DFT (r2SCAN) gives lithium triniobate (LiNb₃O₈) (space group Cm, monoclinic) an average nearest-neighbor distance around Nb (CN = 5) of 1.962 Å.